Computed values

Within HSE06-D3(BJ)//r2SCAN+rVV10, the etch step (*N)2(*NH)SiF + CH2F2(g) → (*N)2SiF2 + *NH(CH2F) (CH2F2 breaking the Si-N back bond (to *NH)) on β-phase Si₃N₄(0001) with mixed surface termination, 6.0 NH₂ plus 6.0 NH per nm² (1.50 nm² surface cell) (remark: not checked against measurements) is found to have an E_ads of the reactant prior to reaction (more negative = stronger binding) of -0.25 eV.
An O vacancy holding two H (charge +1; as two H on metals; the missing O was bonded to 2 Ga and 2 Zn; nearest metals Ga at 2.0 Å, Zn at 2.0 Å, Zn at 2.3 Å, Ga at 2.4 Å and Ga at 3.3 Å) in amorphous Ga-Zn oxide (Ga:Zn = 5:1) was studied in HSE06 on r2SCAN geometries (remark: not checked against measurements; a learned potential made the glass; this form is never the stable one in HSE06), where its overall ESR hyperfine broadening from In, Ga and H nuclei (standard deviation σ) equals 17.2 mT, its second-moment width √M2 of the full In, Ga and H ESR hyperfine envelope omitting the nucleus with the largest share of M2 equals 6.8 mT and its PR_spin (fraction of cell, ≈170 atoms) equals 0.032.
The reaction Si2H6(g) → Si2H5* + H* (dissociative adsorption) at the two atoms of one dimer (bare Ge and bare Ge) on clean Si0.75Ge0.25(001)-2×1, strained to the lattice of Si (−1.0%) (2.36 nm² cell) was studied in r2SCAN+rVV10 (remark: one random arrangement of the alloy), where its d(Si–Ge) at the TS (bond formed) equals 2.81 Å, its d(H–Ge) at the TS (bond formed) equals 1.69 Å, its R(Si-H) in the transition-state geometry, bond broken equals 1.73 Å and its lower bound on ν‡ (imaginary mode, absolute value) equals 206 cm^-1.
An O atom (bonded to 1 In, 1 Ga and 2 Zn; 3.66 Å from the defect) at an O vacancy holding two H (charge 0; as two H on metals; the missing O was bonded to 1 In, 1 Ga and 2 Zn; nearest metals Ga at 1.9 Å, Zn at 2.1 Å, Zn at 2.1 Å, In at 2.4 Å and Zn at 3.3 Å) in amorphous mixed oxide of indium, gallium and zinc in the atomic proportions 2:1:3 was studied in LAK on r2SCAN geometries (remark: such values missed their lab check; a learned potential made the glass; the sign means little, as η is near 1), where its oxygen-17 quadrupolar coupling C_Q equals -2.08 MHz.
Within HISS, the vacancy–F complex (V_O–F_O) in m-hafnium dioxide (at O sites with 4 Hf neighbors (average 2.20 Å) and 3 Hf neighbors (average 2.08 Å), spin moment 0 μB in the -1 charge state and 1 μB in the -2 charge state) (remark: a lower electronic state was found; such values missed their lab check) is found to have a Franck–Condon shift dFC in charge state -1, from the geometry of charge state -2 of 0.89 eV, a Huang–Rhys factor S for relaxation in charge state -1 from the geometry of charge state -2 of 26, an effective harmonic phonon energy of the q = -1 potential energy curve in the -1/-2 configuration coordinate diagram of 27 meV and an effective harmonic phonon energy of the q = -2 potential energy curve in the -1/-2 configuration coordinate diagram of 26 meV.
Within r2SCAN-D4//ωB97X-D3(BJ), dissociative ionization of gaseous SeBr₄ into SeBr₃ + Br⁺ + 2 e⁻ by electron impact (remark: not checked against measurements) is found to have an Eth (thermochemical, 0 K) of 13.09 eV.
Within r2SCAN + Boltzmann transport with a constant mean free path, CaCo₂Si₂ (space group I4/mmm) (r2SCAN-relaxed structure) (remark: not checked against measurements) is found to have a [ρ(B) − ρ(0)]/ρ(0) (orbital, B ⊥ J, mean of three axes, Bλ = 100 T nm) of 0.41 %, a [ρ(B) − ρ(0)]/ρ(0) (orbital, B ⊥ J, mean of three axes, Bλ = 1000 T nm) of 13 %, a longitudinal orbital MR ratio [ρ(B) − ρ(0)]/ρ(0) at Bℓ = 100 T nm, three-axis mean of 0.12 % and a longitudinal orbital MR ratio [ρ(B) − ρ(0)]/ρ(0) at Bℓ = 1000 T nm, three-axis mean of 5.6 %.
gaseous Pt(CO)(PH3) (name: carbonyl(phosphine)platinum) was studied in ωB97M-V//ωB97X-D3(BJ) (remark: not checked against measurements), where its adiabatic ionization energy equals 7.72 eV.
HCO(a) → CH(a) + O(a) on the Si-terminated (111) face of CoSi₂ was studied in harmonic transition-state theory on RPBE//rev-vdW-DF2, where its decadic logarithm of the forward rate coefficient in s⁻¹ at 200 °C equals 1.7, its decadic logarithm of the forward rate coefficient in s⁻¹ at 300 °C equals 3.7, its decadic logarithm of the forward rate coefficient in s⁻¹ at 400 °C equals 5.0 and its 300 °C reverse rate constant per site at unit coverages, log10(k/s⁻¹) equals 8.0.
Within CCSD(T)//ωB97X-D3(BJ), the gas-phase dissociative ionization e⁻ + MgMe(NH2) → MgMe + NH2⁺ + 2 e⁻ (remark: not checked against measurements) is found to have an Eth (thermochemical, 0 K) of 14.79 eV.
Within r2SCAN ΔSCF, a Zn atom (with a share of the trapped electrons; neighbours O at 1.95, 2.01 and 2.03 Å; nearest metal In at 2.53 Å; 1.66 Å from the defect) at an O vacancy (charge 0; the missing O was bonded to 2 In and 2 Zn; nearest metals Zn at 1.7 Å, In at 2.2 Å, In at 2.6 Å, Zn at 3.0 Å and Ga at 3.1 Å) in amorphous mixed oxide of indium, gallium and zinc in the atomic proportions 1:1:2 (remark: not checked against measurements; a learned potential made the glass) is found to have a Zn 2p chemical shift in binding energy, referenced to the average of all Zn sites in the defect-free film of -0.22 eV.
An O atom (neighbours Ga at 1.93 Å (which has 6 O), Zn at 1.94 Å (5 O), In at 2.07 Å (5 O)) in a-InGaZnO₄ (defect-free, melt-quenched sample 5, broadened by 1 eV, energy scale aligned to the experimental peak of ZnO) was studied in r2SCAN with a full core hole (remark: such values missed their lab check; a learned potential made the glass), where its O K-edge absorption onset at a cross section of 0.25 Mb equals 531.54 eV, its absorption-weighted mean photon energy ⟨E⟩ at the O K edge from 528 to 548 eV equals 538.71 eV, its X-ray absorption peak energy Ep (O K edge, 1st of 3 peaks) equals 534.5 eV, its O K-edge XAS peak position (peak 2 of 3) equals 540.5 eV and its photon energy at the 3rd of 3 O K-edge absorption maxima equals 546.3 eV.